bare (111) surface of cubic bixbyite In$_2$O$_3$, surface In atom (bonded to 5 O, and to Cl of the adsorbate; 1.2 Å below the adsorbate-free surface's top heavy atom) beside the adsorbed product of the step MoO2Cl2 → MoO2Cl* + Cl*, surface coverage 0.56 nm⁻² / HSE06 ΔSCF on r²SCAN+rVV10 geometries (remark: its lab check passed, but had no case like this; the product may have lower forms) / core-level In 3d5/2 binding-energy shift (relative to the substrate's own line) 0.36 eV
pristine InP (110) facet, surface In atom (bonded to 3 P, and to O of the adsorbate; 0.5 Å below the adsorbate-free surface's top heavy atom) beside intact adsorbed EtOH, surface coverage 0.68 nm⁻² / r²SCAN ΔSCF on r²SCAN+rVV10 geometries (remark: its lab check passed, but had no case like this) / core-level In 3d5/2 binding-energy shift (relative to the substrate's own line) 0.11 eV / initial-state part of the In 3d5/2 shift (relative to the substrate's own line) -0.15 eV / final-state (screening) part of the In 3d5/2 shift (relative to the substrate's own line) 0.26 eV
bare amorphous InGaZnO$_4$ substrate, surface In atom (bonded to 4 O; 1.1 Å below the surface's top heavy atom) / HSE06 ΔSCF on r²SCAN+rVV10 geometries (remark: its lab check passed, but had no case like this; one small patch, and a learned potential made the glass) / core-level In 3d5/2 binding-energy shift (relative to the substrate's own line) -0.20 eV
α-cristobalite SiO2(101) with 4.9 single silanols per nm², In atom (in C6H20InN3; bonded to 3 N, and to 2 O of the surface) of reacted In(NMe2)3 (turned into C6H20InN3 (with H2 from the slab, on O)), coverage 0.61 per nm² / PBEsol ΔSCF on r²SCAN+rVV10 geometries (remark: not checked against measurements; other products may be lower) / core-level In 3d5/2 binding-energy shift (relative to In bonded to 3 N in gaseous In(NMe2)3) 0.49 eV
bare Mo(110) surface, In atom (in C2H6In; bonded to 2 C, and to 4 Mo of the surface) of the adsorbed product of the step InMe3 → InMe2* + Me*, surface coverage 0.89 nm⁻² / r²SCAN ΔSCF on r²SCAN+rVV10 geometries (remark: not checked against measurements; the product may have lower forms) / core-level In 3d5/2 binding-energy shift (relative to In bonded to 3 C in gaseous InMe3, after adding the adsorbate-free surface's work function) -2.11 eV / initial-state part of the In 3d5/2 shift (relative to In bonded to 3 C in gaseous InMe3, after adding the adsorbate-free surface's work function) 1.03 eV / final-state (screening) part of the In 3d5/2 shift (relative to In bonded to 3 C in gaseous InMe3, after adding the adsorbate-free surface's work function) -3.14 eV
OH-terminated amorphous Al$_2$O$_3$ (7.2 OH nm⁻²), In atom (in C2H6In; bonded to 2 C, and to 2 O of the surface) of reacted InMe3 (split into C2H6In (on O) and CH3 (on Al)), surface coverage 0.90 nm⁻² / PBEsol ΔSCF on r²SCAN+rVV10 geometries (remark: not checked against measurements; one small patch, and a learned potential made the glass; the surface is metastable, as it has a lower form; other products may be lower) / core-level In 3d5/2 binding-energy shift (relative to In bonded to 3 C in gaseous InMe3) -0.87 eV